Q: What does PET-OMat-S (machine-learned potential) give for titanium nickelide (No. 166) (remark: doubtful: it relaxed to a cell whose proportions differ from the given one's by over 8%)?
A: The energy relative to the P4/nmm structure is 203.6 meV/atom.

Q: What does OFR2 give for EuSe2 (Immm) (remark: doubtful: it includes the strain energy of another functional's geometry)?
A: The energy relative to the P4/nmm structure is 103.5 meV/atom.

Task: estimate the RPA@r2SCAN result for plumbous oxide (No. 216).
Answer: energy relative to the P4/nmm structure 301.6 meV/atom

Task: estimate the PET-OMat-S (machine-learned potential) result for B2 ruthenium monosilicide.
Answer: energy relative to the P4/nmm structure -137.4 meV/atom

Q: What does RPA@r2SCAN give for CoPdAs (No. 216)?
A: The energy relative to the P4/nmm structure is 215.9 meV/atom.

Task: estimate the LDA result for HfZrAg (No. 107) (remark: doubtful: it includes the strain energy of another functional's geometry).
Answer: energy relative to the P4/nmm structure -2.41 meV/atom

Task: estimate the optB88-vdW result for Ca3Y (No. 65) (remark: doubtful: it includes the strain energy of another functional's geometry).
Answer: energy relative to the P4/nmm structure 53.92 meV/atom